Calculated properties

Within RPBE, N2 adsorbed on bare Ni(111) (coverage 1.20 per nm², intact) is found to have a shortest N_ads–Ni_surf bond distance of 1.83 angstrom.